According to hybrid DFT (HSE06), TiN(001)/m-HfO2(010)/TiN(001) stack with 3.7 excess O nm⁻² and an interstitial F (distance to the outermost electrode plane 2.6 Å, interface 1, sheet density 9.4×10¹³ cm⁻²) (remark: one site in one model; includes a wider rearrangement of the stack; not checked against measurements) has a formation energy at the metal gate Fermi level, chemical potential from F2 molecules of -3.24 eV.
At the hybrid DFT (HSE06) level, an O vacancy in a stack of amorphous SiO2 between Mo(110) electrodes with 1.8 more O per nm² (5.6 Å from the electrode's outer plane at interface 1, in the amorphous SiO2, at a site bonded to 2 Si, 8.9×10¹³ per cm²) (remark: one site in one model; includes a wider rearrangement of the stack; not checked against measurements) shows a formation energy at the metal gate Fermi level, chemical potential from O2 molecules of 5.53 eV, an energy to transfer this site's O into an inner interstitial site of the electrode (negative if energetically favourable) of 4.92 eV and an E(O moved to nearer interface) − E(O at this site) of 1.57 eV.